compound, system, functional, remark, result
wet-chemical Si-Ge bond oxidation in SiGe (SiH2(GeH3)-GeH3 cluster) by aqueous H2O2 containing HF, "1 mol dm⁻³ preassociated etchant, 3 further water molecules treated explicitly, oxidation in one elementary step", ωB97M-V/SMD//B3LYP-D4, this method missed its lab check, "electronic energy of the entrance-channel complex relative to the separated-reactant asymptote -22.3 kJ/mol; electronic energy of the transition state relative to the separated reactants (Si-O forms, Ge-O forms, Si-Ge breaks, O-O breaks and 4 H transfers) 93.4 kJ/mol; electronic energy of the product complex relative to the isolated reactants -455.3 kJ/mol"
cleavage of the Ge–Ge bond in the Ge cluster model GeH(OH)2-GeH3 by aqueous OH⁻, "3 extra explicit H2O, [etchant] = 1 M, associative pathway", ωB97M-V/SMD//B3LYP-D4, this method missed its lab check, electronic energy of the entrance-channel complex relative to the separated-reactant asymptote -51.6 kJ/mol; electronic energy ΔE of the first TS (formation of the germanium-oxygen bond) with the isolated reactants as zero -29.4 kJ/mol; electronic energy of the first intermediate (adduct) relative to the separated reactants -51.3 kJ/mol; E_elec of the Ge–Ge cleavage transition state TS2 relative to the sum of the isolated reactant energies -6.5 kJ/mol; electronic energy of the bond-cleaved second intermediate (new substituent at the center) measured from the reactants at infinite separation -22.5 kJ/mol; electronic energy of TS3 (H transfer) relative to the separated reactants 14.0 kJ/mol